(101) surface of α-cristobalite SiO2 with 4.9 Q³ silanols/nm², band of the antisymmetric C-H stretch of CH3 bonded to C (the lower in wavenumber of 2 such; one mode per cell) at the reacting site after the step O-MoCl4* + BEt3 → O-MoEtCl3* + BEt2Cl (earlier: MoCl5 binds at O-H and loses Cl as HCl), A_cell = 1.6 nm² / PBEsol (remark: the product may have lower forms) / mean length of the bonds involved in the stretch 1.107 Å
bare Mo(110), band of the symmetric Mo-N stretch of NH bonded to two Mo and N (mixed with the skeletal bend at NH bonded to two Mo and N; one mode per cell) at the reacting site after the step N2H4 → NHNH2* + H* (N2H4 dissociates at a bond to H), 1.1 nm² cell / rev-vdW-DF2 (remark: the product may have lower forms) / mean length of the bonds involved in the stretch 2.156 Å
amorphous HfO2 with 6.7 OH/nm², band of the antisymmetric Hf-O stretch of O bonded to two Hf (mixed with the bend of OH bonded to two Hf; one mode per cell) at the reacting site after the step O-H* + HfCl4 → O-HfCl3* + HCl, A_cell = 1.2 nm² / r²SCAN+rVV10 (remark: one small patch, and a learned potential made the glass; the product may have lower forms) / mean length of the bonds involved in the stretch 1.906 Å / Cartesian interatomic force constant along the bond 23.8 eV/Å² / participation of the named motion in the band 59 %
(0001)-oriented β-Si3N4 with 6.0 NH2 and 6.0 NH surface species per nm², band of the antisymmetric Si-N stretch of NH bonded to two Si (2 modes per cell) at the reacting site before the step N-H* + MoF6 → N-MoF5* + HF, A_cell = 1.5 nm² / rev-vdW-DF2 (remark: other bonds also changed, which the equation doesn't show) / mean length of the bonds involved in the stretch 1.718 Å
otherwise H-terminated Si(110), band of the Si-H stretch of SiH bonded to three Si (2 modes per cell) beside the reacting site before the step SiH2Cl2(g) → SiH2Cl* + Cl* (at two bonded surface atoms (bare Si and bare Si)), A_cell = 1.3 nm² / PBEsol / mean length of the bonds involved in the stretch 1.509 Å
pristine Ru(0001) slab, band of the antisymmetric Ru-N stretch of NH2 bonded to two Ru (one mode per cell) at the reacting site before the step NH2* → NH* + H* (earlier: NH2 is adsorbed alone), A_cell = 1.0 nm² / PBEsol / mean length of the bonds involved in the stretch 2.091 Å